Calculated properties

amorphous oxide with a metal composition of In:Ga:Zn = 1:4:1, In atom (bonded to 5 O at 2.09 to 2.17 Å), undefected host, quenched structure no. 5
functional: LAK on r2SCAN geometries
remark: such values missed their lab check, which had only other elements; a learned potential made the glass
QCC C_Q for In-115: 250 MHz

amorphous indium-gallium oxide (1:1 In:Ga), In atom (bonded to 5 O at 2.05 to 2.17 Å), undefected host, quenched structure no. 5
functional: r2SCAN with semicore states
remark: such values missed their lab check, which had only other elements; a learned potential made the glass; the sign means little, as η is near 1
QCC C_Q for In-115: -91 MHz

amorphous indium-gallium oxide (1:5 In:Ga), In atom (bonded to 5 O at 2.10 to 2.20 Å), undefected host, quenched structure no. 4
functional: LAK on r2SCAN geometries
remark: such values missed their lab check, which had only other elements; a learned potential made the glass; the sign means little, as η is near 1
QCC C_Q for In-115: 148 MHz

amorphous oxide with a metal composition of In:Ga:Zn = 3:1:1, In atom (bonded to 6 O; 2.68 Å from the defect) at an O vacancy holding two H (charge +2; as one H on metal and a hydroxyl; the missing O was bonded to 4 In; nearest metals In at 2.1 Å, In at 2.5 Å, In at 2.6 Å, In at 3.1 Å and In at 3.7 Å)
functional: LAK on r2SCAN geometries
remark: such values missed their lab check, which had only other elements; a learned potential made the glass
QCC C_Q for In-115: 167 MHz

amorphous In-Zn oxide (In:Zn = 1:1), In atom (bonded to 5 O; 2.76 Å from the defect) at interstitial H (charge +1; as a hydroxyl; nearest metals Zn at 2.3 Å, Zn at 2.3 Å, Zn at 2.6 Å, In at 2.6 Å and In at 2.8 Å)
functional: LAK on r2SCAN geometries
remark: such values missed their lab check, which had only other elements; a learned potential made the glass
QCC C_Q for In-115: -153 MHz

amorphous In$_2$O$_3$, In atom (bonded to 6 O; 2.61 Å from the defect) at interstitial H (charge -1; as a hydroxyl; nearest metals In at 2.6 Å, In at 2.7 Å, In at 2.7 Å, In at 2.8 Å and In at 2.9 Å)
functional: LAK on r2SCAN geometries
remark: such values missed their lab check, which had only other elements; a learned potential made the glass; it may ionize in a larger cell; metals trap two of the electrons, and in HSE06 such forms are almost never as stable as charge +1; includes a lasting rearrangement of the glass
QCC C_Q for In-115: 237 MHz

amorphous In-Zn oxide (In:Zn = 2:1), In atom (bonded to 6 O; 3.66 Å from the defect) at an O vacancy (charge +2; the missing O was bonded to 2 In and 2 Zn; nearest metals Zn at 2.1 Å, In at 2.4 Å, Zn at 2.5 Å, In at 2.7 Å and In at 3.2 Å)
functional: r²SCAN
remark: such values missed their lab check, which had only other elements; a learned potential made the glass
QCC C_Q for In-115: -156 MHz
η (EFG): 0.83

amorphous indium-gallium oxide (3:1 In:Ga), In atom (bonded to 7 O; to 6 O without the defect; 2.42 Å from the defect) at interstitial H (charge -1; as a hydroxyl; nearest metals In at 2.4 Å, Ga at 2.6 Å, In at 2.6 Å, In at 2.7 Å and In at 2.8 Å)
functional: HSE06 on r2SCAN geometries
remark: such values missed their lab check, which had only other elements; a learned potential made the glass; it may ionize in a larger cell; metals trap two of the electrons, and in HSE06 such forms are almost never as stable as charge +1
QCC C_Q for In-115: 107 MHz

amorphous InGaZnO$_4$, In atom (bonded to 5 O; 3.89 Å from the defect) at an O vacancy with one H 2.2 Å away (charge -1; as H on metal; the missing O was bonded to 1 In, 1 Ga and 1 Zn; the metals nearest to the vacant site are In at 1.6 Å, Ga at 1.7 Å, Zn at 2.5 Å, Zn at 2.7 Å and Ga at 3.7 Å)
functional: r²SCAN
remark: such values missed their lab check, which had only other elements; a learned potential made the glass; metals trap two of the electrons, and in HSE06 such forms are almost never as stable as charge +1
QCC C_Q for In-115: -162 MHz
η (EFG): 0.62

amorphous indium-zinc oxide (1:2 In:Zn), In atom (bonded to 6 O; 2.85 Å from the defect) at interstitial H (charge -1; as H on metal; nearest metals In at 1.9 Å, In at 2.0 Å, Zn at 2.8 Å, In at 2.9 Å and Zn at 3.1 Å)
functional: LAK on r2SCAN geometries
remark: such values missed their lab check, which had only other elements; a learned potential made the glass; usually not the lowest form at this charge; the sign means little, as η is near 1
QCC C_Q for In-115: 349 MHz

amorphous In-Zn oxide (In:Zn = 5:1), In atom (bonded to 5 O; 3.49 Å from the defect) at an O vacancy (charge 0; the missing O was bonded to 3 In; nearest metals In at 2.3 Å, In at 2.3 Å, In at 2.4 Å, In at 2.8 Å and In at 3.2 Å)
functional: HSE06 on r2SCAN geometries
remark: such values missed their lab check, which had only other elements; a learned potential made the glass; the sign means little, as η is near 1
QCC C_Q for In-115: 166 MHz

amorphous oxide with a metal composition of In:Ga:Zn = 2:1:1, In atom (bonded to 6 O at 2.08 to 2.28 Å), undefected host, quenched structure no. 8
functional: LAK on r2SCAN geometries
remark: such values missed their lab check, which had only other elements; a learned potential made the glass
QCC C_Q for In-115: 104 MHz

amorphous oxide with a metal composition of In:Ga:Zn = 5:1:3, In atom (bonded to 4 O; to 5 O without the defect; 2.02 Å from the defect) at an O vacancy (charge 0; the missing O was bonded to 2 In and 2 Zn; nearest metals Zn at 1.6 Å, Zn at 1.7 Å, In at 2.0 Å, In at 2.3 Å and Ga at 3.3 Å)
functional: r²SCAN
remark: such values missed their lab check, which had only other elements; a learned potential made the glass; the structure isn't a minimum in HSE06
QCC C_Q for In-115: 194 MHz
η (EFG): 0.72

amorphous oxide with a metal composition of In:Ga:Zn = 2:3:1, In atom (bonded to 4 O; to 5 O without the defect; 2.75 Å from the defect) at an O vacancy holding one H (charge +1; as H on metal; the missing O was bonded to 2 In and 2 Ga; nearest metals Ga at 1.9 Å, In at 2.3 Å, Ga at 2.5 Å, In at 2.8 Å and Ga at 3.6 Å)
functional: HSE06 on r2SCAN geometries
remark: such values missed their lab check, which had only other elements; a learned potential made the glass
QCC C_Q for In-115: 217 MHz

amorphous indium-zinc oxide (1:3 In:Zn), In atom (bonded to 6 O; 3.49 Å from the defect) at interstitial H (charge -1; as H on metal; nearest metals Zn at 1.7 Å, Zn at 1.8 Å, Zn at 2.4 Å, Zn at 3.0 Å and Zn at 3.3 Å)
functional: HSE06 on r2SCAN geometries
remark: such values missed their lab check, which had only other elements; a learned potential made the glass; it may ionize in a larger cell; usually not the lowest form at this charge; the sign means little, as η is near 1
QCC C_Q for In-115: 353 MHz

amorphous In-Ga-Zn oxide (In:Ga:Zn = 4:1:1), In atom (bonded to 6 O; 3.00 Å from the defect) at an O vacancy holding two H (charge 0; as two H on metals; the missing O was bonded to 3 In; nearest metals In at 2.1 Å, In at 2.2 Å, In at 2.2 Å, In at 3.0 Å and In at 3.4 Å)
functional: HSE06 on r2SCAN geometries
remark: such values missed their lab check, which had only other elements; a learned potential made the glass; the sign means little, as η is near 1
QCC C_Q for In-115: 211 MHz

amorphous oxide with a metal composition of In:Ga:Zn = 1:2:1, In atom (bonded to 6 O; 3.90 Å from the defect) at an O vacancy (charge 0; the missing O was bonded to 1 In and 2 Ga; nearest metals Ga at 1.5 Å, Ga at 1.6 Å, In at 2.3 Å, Zn at 2.9 Å and Zn at 2.9 Å)
functional: HSE06 on r2SCAN geometries
remark: such values missed their lab check, which had only other elements; a learned potential made the glass
QCC C_Q for In-115: 131 MHz

amorphous oxide with a metal composition of In:Ga:Zn = 1:1:4, In atom (neighbours O at 2.02, 2.05, 2.09 and 2.12 Å; nearest metal Zn at 3.06 Å; 2.63 Å from the defect) at an O vacancy (charge +2; the missing O was bonded to 1 In, 1 Ga and 2 Zn; nearest metals Zn at 2.6 Å, In at 2.6 Å, Ga at 2.7 Å, Zn at 2.8 Å and Ga at 3.2 Å)
functional: r²SCAN
remark: such values missed their lab check, which had only other elements; a learned potential made the glass
QCC C_Q for In-115: 274 MHz
η (EFG): 0.37

amorphous indium-gallium oxide (1:2 In:Ga), In atom (bonded to 5 O; 3.12 Å from the defect) at an O vacancy holding one H (charge +1; as H on metal; the missing O was bonded to 2 In and 1 Ga; nearest metals Ga at 1.9 Å, In at 2.7 Å, Ga at 3.0 Å, Ga at 3.2 Å and In at 3.2 Å)
functional: LAK on r2SCAN geometries
remark: such values missed their lab check, which had only other elements; a learned potential made the glass
QCC C_Q for In-115: 195 MHz

amorphous indium-gallium oxide (2:1 In:Ga), In atom (bonded to 6 O; 2.66 Å from the defect) at interstitial H (charge +1; as a hydroxyl; nearest metals Ga at 2.2 Å, Ga at 2.5 Å, In at 2.7 Å, In at 2.8 Å and Ga at 2.8 Å)
functional: LAK on r2SCAN geometries
remark: such values missed their lab check, which had only other elements; a learned potential made the glass
QCC C_Q for In-115: 217 MHz

amorphous oxide with a metal composition of In:Ga:Zn = 3:2:1, In atom (bonded to 5 O at 2.06 to 2.47 Å), undefected host, quenched structure no. 8
functional: LAK on r2SCAN geometries
remark: such values missed their lab check, which had only other elements; a learned potential made the glass
QCC C_Q for In-115: -125 MHz

amorphous oxide with a metal composition of In:Ga:Zn = 10:1:1, In atom (bonded to 5 O at 2.13 to 2.30 Å), undefected host, quenched structure no. 6
functional: LAK on r2SCAN geometries
remark: such values missed their lab check, which had only other elements; a learned potential made the glass
QCC C_Q for In-115: 189 MHz

amorphous oxide with a metal composition of In:Ga:Zn = 1:1:2, In atom (bonded to 4 O at 2.02 to 2.14 Å), undefected host, quenched structure no. 7
functional: LAK on r2SCAN geometries
remark: such values missed their lab check, which had only other elements; a learned potential made the glass
QCC C_Q for In-115: 222 MHz

amorphous indium-zinc oxide (1:5 In:Zn), In atom (bonded to 6 O at 2.08 to 2.52 Å), undefected host, quenched structure no. 5
functional: LAK on r2SCAN geometries
remark: such values missed their lab check, which had only other elements; a learned potential made the glass
QCC C_Q for In-115: -182 MHz

amorphous oxide with a metal composition of In:Ga:Zn = 1:3:2, In atom (bonded to 6 O; 3.98 Å from the defect) at an O vacancy (charge +2; the missing O was bonded to 1 In and 2 Ga; nearest metals In at 2.2 Å, Ga at 2.4 Å, Ga at 2.8 Å, Ga at 2.9 Å and Zn at 3.0 Å)
functional: HSE06 on r2SCAN geometries
remark: such values missed their lab check, which had only other elements; a learned potential made the glass
QCC C_Q for In-115: -193 MHz

amorphous oxide with a metal composition of In:Ga:Zn = 3:1:2, In atom (bonded to 5 O; to 6 O without the defect; 2.28 Å from the defect) at an O vacancy (charge +2; the missing O was bonded to 2 In and 1 Zn; nearest metals Zn at 2.2 Å, In at 2.3 Å, In at 2.4 Å, Zn at 2.7 Å and In at 3.0 Å)
functional: r²SCAN
remark: such values missed their lab check, which had only other elements; a learned potential made the glass; includes a lasting rearrangement of the glass; the sign means little, as η is near 1
QCC C_Q for In-115: -148 MHz
η (EFG): 0.90

amorphous oxide with a metal composition of In:Ga:Zn = 5:1:6, In atom (with a share of the trapped electrons; neighbours O at 2.11, 2.16, 2.22, 2.34 and 2.42 Å; nearest metal In at 2.90 Å; 2.87 Å from the defect) at interstitial H (charge -1; as a hydroxyl; nearest metals Zn at 2.3 Å, Zn at 2.4 Å, Zn at 2.5 Å, In at 2.9 Å and Zn at 2.9 Å)
functional: r²SCAN
remark: such values missed their lab check, which had only other elements; a learned potential made the glass; it may ionize in a larger cell; metals trap two of the electrons, and in HSE06 such forms are almost never as stable as charge +1; includes a lasting rearrangement of the glass
QCC C_Q for In-115: 182 MHz
η (EFG): 0.75